Formula	Space group	Case	Functional	Remark	Result
lithium niobite (LiNbO2)	-	+2.4% biaxial strain in the (11-20) plane	PET-OMat-S (machine-learned potential)	-	energy relative to the unstrained cell 9.623 meV/atom; mean in-plane stress, positive in tension 6.460 GPa
InAuS2	P-4m2	-	r2SCAN meta-GGA	-	volume 24.1 Å³/atom
antifluorite magnesium methanide	-	-	HSE06 hybrid DFT	-	volume 13.2 Å³/atom
Zn2Ba3P4	C2/m	-	MACE-MPA-0 (machine-learned potential)	without LO-TO splitting	highest zone-center phonon frequency 388 cm-1
MoW4Nb	C2/m	at 2 GPa	v2-sregTM	-	density of states within about 0.2 eV of the Fermi level 0.393 states/eV per atom
VZr2CN2	Imm2	-	DFT (PBEsol)	-	density of states within about 0.2 eV of the Fermi level 0.496 states/eV per atom; shear modulus (Hill average) 158.0 GPa; Young's modulus (Hill average) 394.0 GPa; Drude plasma energy (mean over directions) 4.721 eV; resistivity times mean free path, ρλ (mean over directions) 10.24 10⁻¹⁶ Ω m²; Poisson's ratio (Hill average) 0.247
Sc2CuLiSe4	I-42m	+1.8% shear strain between [100] and [001]	r2SCAN meta-GGA	-	mean distance to the nearest neighbour 2.492 Å; shortest distance from Cu to its first shell of neighbours 2.444 Å; longest distance from Cu to its first shell of neighbours 2.450 Å
ordered PbSnSe0.5Te1.5	R-3m	-	DFT (PBEsol)	-	shear modulus (Hill average) 29.02 GPa; Young's modulus (Hill average) 72.32 GPa; elastic constant C11 84.75 GPa; elastic constant C12 21.47 GPa; elastic constant C13 36.70 GPa; elastic constant C33 68.36 GPa